First-principles data

## α-cristobalite SiO2(101) surface with 4.9 single silanol groups per nm², band of the Si-O stretch of OH bonded to Si (mixed with the bend of OH bonded to Si; motion of the slab's own bonds; the higher in wavenumber of 2 such; 2 modes per cell) at the reacting site after the step O-Ru(C5H5)* + H2O + H2O → O-Ru(OH)* + CpH + H2O (earlier: RuCp2 binds at O-H and loses Cp as CpH), 1.6 nm² cell
PBEsol results
remark: such values missed their lab check in r2SCAN+rVV10; the product may have lower forms
ω_harm (intensity-weighted mean): 948 cm⁻¹